First-principles data

* ZnCdSSe (P3m1), +2% equibiaxial strain in (0001), other strain components zero: PBE softest optical mode frequency at q = 0 (negative if unstable) 49.27 cm⁻¹
* LiNO3 (lithium nitrate) (R-3c): r2SCAN softest optical mode frequency at q = 0 (negative if unstable) 137.7 cm⁻¹, mean high-frequency relative permittivity 2.560, long-wavelength index of refraction (isotropic average) 1.600, double refraction (n_e − n_o) -0.265 [lab value: refractive index = 1.435 (trigonal, at 589 nm, least principal value)]
* barium strontium zirconium oxide (BaSrZr2O6) (Amm2): rigid-ion Morse (force field) (remark: doubtful) softest optical mode frequency at q = 0 (negative if unstable) 75.86 cm⁻¹
* Zr3HfO8 (R-3m): SevenNet-0 (machine-learned potential) softest optical mode frequency at q = 0 (negative if unstable) 77.53 cm⁻¹